DFT results

Calculations on a coherent, periodic (001) multilayer of perovskite-phase SrTiO3 and BaZrO3 (3 and 1 cation planes in turn, stress-free, space group Pc) with r²SCAN+rVV10 (remark: not checked against measurements) yield a mean bond length of Zr of 2.073 Å, a shortest bond of Zr of 2.042 Å, an effective coordination number of Zr of 5.9, a largest displacement of Zr from its ideal site of 0.06 Å and a largest displacement of O from its ideal site of 0.51 Å. With DFT (r2SCAN), we obtain for the 11 O atoms (those within 4 Å of the defect) at interstitial H (charge -1; as H on metal; nearest metals In at 2.0 Å, In at 2.0 Å, Zn at 2.8 Å, In at 2.9 Å and In at 3.8 Å) in amorphous oxide of In and Zn in the atomic ratio 1:1 (remark: not checked against measurements; a learned potential made the glass; usually not the lowest form at this charge; without the cell's charged background, about 0.2 eV higher per unit of positive charge) a mean initial-state O 1s binding-energy shift (relative to the same atoms without the defect) of -0.14 eV. With ωB97M-V//ωB97X-D3(BJ), we obtain for gaseous Ge(SiMe3)Cl2 (name: dichloro(trimethylsilyl)germanium) (remark: not checked against measurements) an adiabatic electron affinity of 2.64 eV. With HSE06 (partly with r²SCAN force constants) + T-matrix and Boltzmann transport, we obtain for the point defect P_Ga in β-gallium sesquioxide in C2/m (tetrahedral Ga site, charge +2, no free-carrier scattering, 1e20 defects/cm³, averaged over directions) (remark: the same calculation in r2SCAN missed its lab check on dopants that give free carriers) a lattice thermal conductivity at 300 K (with only the defect's mass change) of 15.9 W/(m K).